Within r2SCAN+rVV10, YCd (space group Pm-3m) is found to have a D(E) averaged from about 0.2 eV below to about 0.2 eV above EF of 0.855 states/eV per atom and a ⟨vF⟩ of 4.265 10⁵ m/s.
Within HSE06@PBE, rock-salt NaBr (space group Fm-3m) (at 2 GPa) is found to have a calculated minimum direct energy gap of 5.610 eV. When NaBr (NaCl structure, Fm-3m) at ambient pressure is measured, the band gap is 7.5 eV.
Within DFT-PBEsol, NaCl-type KBr is found to have a bulk modulus of 16 GPa. In experiments on KBr (Fm-3m), the bulk modulus is 15.2 GPa (NaCl type, mean cation polyhedral modulus, equals crystal's by symmetry).
Within DFT (r2SCAN), copper zinc oxide (Cu2ZnO3) (space group P-3m1) is found to have a D(E) averaged from about 0.2 eV below to about 0.2 eV above EF of 0.702 states/eV per atom.
Within DFT (r2SCAN), intermetallic RuRhAgAl (space group F-43m) is found to have a D(E) averaged from about 0.2 eV below to about 0.2 eV above EF of 1.099 states/eV per atom and a ⟨vF⟩ of 3.103 10⁵ m/s.
B2AsSb (space group R3m) (uniaxially strained by +3% along [0001]) was studied in DFT-PBEsol, where its unit-cell edge length a equals 3.531 Å, its c-axis lattice parameter equals 17.91 Å, its volumetric mass density equals 5.623 g/cm³, its avg. NN distance rNN equals 2.139 Å, its smallest first-neighbour distance of antimony equals 2.211 Å and its distance from Sb to its farthest first-shell neighbor equals 2.327 Å.
Within PET-MAD-S 1.6 (machine-learned potential), zirconium ruthenium carbide (Zr2RuC) (space group P63/mmc) is found to have a shear modulus (VRH average) of 87.61 GPa, a VRH Young's modulus of 225.2 GPa, a C11 of 304.1 GPa, a C12 of 84.01 GPa, a C13 of 113.4 GPa and a C33 of 352.8 GPa.
Within DFT (LDA), intermetallic RuOsAl2 (space group P4/mmm) is found to have a D(E) averaged from about 0.4 eV below to about 0.4 eV above EF of 0.685 states/eV per atom and a mixing enthalpy with respect to Pm-3m OsAl and Pm-3m RuAl of 2.804 meV per atom.